Simulation summary

Compound	Space group	System	Functional	Electron affinity [eV]
pseudobrookite magnesium dititanate	-	(0 0 1) face, 10.0 Å thick film	revTPSS	3.61
delafossite AgAlO2	R-3m	(11-20) surface, 4.3 Å film	HSE06@PBE	3.38